Calculated properties

## ordered Zr0.5Ti0.5Se2 in P2/m
r2SCAN+rVV10 results
lattice constant a: 6.113 Å
lattice constant b: 3.674 Å
lattice constant c: 6.369 Å

## NiCo2Pd in P3m1
TM results
density of states within about 0.4 eV of the Fermi level: 0.960 states/eV per atom
spin polarisation near the Fermi level: -63.12 %
largest spin moment on one atom: 1.808 μB

## Sc4P3S in Cmmm
r2SCAN results
bulk modulus: 104 GPa

## Ti5TaN6 in C2/m, (010) surface, 9.0 Å film
PBEsol results
work function: 3.12 eV

## In2SiS3 in P-1, sheet, 1 layer
HISS results
calculated smallest direct gap: 3.204 eV
hole mass (harmonic mean over directions): 2.004 m_e

## InAl5 in P4/mmm, Si substituting for Al (site 1 of 3), 1 in 20
LDA results
remark: doubtful: it includes the strain energy of another functional's geometry
substitution energy: 0.20 eV

## ZrAgZn2 in P4/mmm, tungsten replacing zirconium (W_Zr), 1 in 8
r2SCAN+SOC results
remark: doubtful: it includes the strain energy of another functional's geometry
substitution energy: 1.51 eV

## Ti2FeIr (110) surface in Fm-3m, 6.4 Å film
PBEsol results
net magnetic moment: 0.03 μB/atom

## SrNiGe2 (100) surface in Cmmm, 10.3 Å film
SG4 results
remark: doubtful: it includes the strain energy of another functional's geometry
surface energy: 1.03 J/m2

## ordered Cd0.4Zn0.6O in Imm2, copper replacing zinc (Cu_Zn) (site 1 of 2), 1 in 9
N12 results
remark: doubtful: it includes the strain energy of another functional's geometry
substitution energy: 2.74 eV

## Ba5NbN4F2 in Amm2, P substituting for N (4-fold site), 1 in 16
HSE06 results
substitution energy: -0.41 eV

## ScHfN in P3m1, neutral scandium vacancy (V_Sc), 27-atom cell
r2SCAN-L results
density of states within about 0.4 eV of the Fermi level: 0.705 states/eV per atom

## La2NiCuSi4 in C2, lead replacing silicon (Pb_Si) (site 4 of 4), 1 in 16
r2SCAN results
density of states within about 0.4 eV of the Fermi level: 0.317 states/eV per atom

## Mn6IrCo in P-6m2, zinc replacing cobalt (Zn_Co), 1 in 6
r2SCAN+rVV10 results
substitution energy: -0.05 eV

## Mg2Pd4AuBi in R-3m, neutral antisite magnesium on the bismuth sublattice (Mg_Bi), 32-atom cell, from the pure elements
vdW-DF-cx results
remark: doubtful: it includes the strain energy of another functional's geometry
formation energy: -0.96 eV

## Al3BP2As2 in Pmm2
r2SCAN results
lattice constant a: 3.744 Å
lattice constant b: 3.763 Å
lattice constant c: 10.97 Å

## Pd3MnS4 in P42/m
PBEsol results
volume: 17.0 Å³/atom

## 4H-AgI in P63mc, sheet, 3 layers
HISS results
mean electron effective mass: 0.30 m_e

## Mn2FePdNi2 in P4mm, (110) surface, 3.9 Å film
r2SCAN results
mean distance to the nearest neighbour: 2.436 Å
distance between the film's outermost nuclei: 2.199 Å
shortest distance between two atoms: 2.324 Å

## Cs2SnBrClI2 in C2/m
PET-OMAD-S+D3(BJ) (machine-learned potential) results
energy of mixing from Cs2SnCl2I2 and Cs2SnBr2I2 in the I4/mmm structure: 1.718 meV/atom

## CoPd4Al5 (110) surface in P4/mmm, 4.2 Å film
HSE06 results
net magnetic moment: 0.17 μB/atom

## PtPdNi2Si2 in P4mm
vdW-DF-C09 results
volume: 12.7 Å³/atom

## Y4Rh in I-42d, Pd substituting for Rh, 1 in 6
PBEsol results
substitution energy: 0.32 eV

## HfFe2Al in P4/mmm, zirconium replacing hafnium (Zr_Hf), 25% Zr
r2SCAN results
remark: doubtful: the run may have ended in a false, metastable or unconverged electronic or spin state
lattice constant a: 4.204 Å
lattice constant c: 3.055 Å
mean distance from the doped site to its 8 nearest neighbours: 2.605 Å
change in volume per atom: 0.593 %